MnPdCu6 intermetallic (Fm-3m) was studied in r²SCAN, where its energy of formation equals 0.0 eV/atom.